DFT results

When Sr2Cd3ZnGa4 [P-4m2] is calculated with PET-OMat-S (machine-learned potential) (remark: without LO-TO splitting), the maximum zone-center phonon frequency (no LO-TO splitting) is 180 cm^-1.
When BaIrGe [P4/nmm] is calculated with PET-MAD-S 1.6 (machine-learned potential) (remark: without LO-TO splitting), the maximum zone-center phonon frequency (no LO-TO splitting) is 232 cm^-1.
When NbAg4 [I4/m] is calculated with DFT-HSE06 (remark: without LO-TO splitting), the maximum zone-center phonon frequency (no LO-TO splitting) is 179 cm^-1.
We ran PET-OMAD-S (machine-learned potential) on AlYMg2 [Fm-3m] (remark: without LO-TO splitting) and found that its maximum zone-center phonon frequency (no LO-TO splitting) is 255 cm^-1.